Simulation summary

r2SCAN+U gives SrMgCo2F8 in P2/m a nearest neighbours (Mg–F) of 1.98 Å, a nearest neighbours (Co–F) of 2.00 Å and a nearest neighbours (Sr–F) of 2.34 Å.